Simulation summary

Formula	Case	Functional	Remark	ΔE of reaction with adsorbates at infinite separation [eV]
the reaction SiH3Cl* → SiH2Cl* + H* on Si-terminated TaSi2(10-12) precovered with 7.9 CH3 per nm²	1.53 nm² cell	RPBE//rev-vdW-DF2	not checked against measurements; the surface itself rearranges; an adsorbed state may be short-lived; it may split as it lands; the layer has a lower arrangement that the search missed	-0.92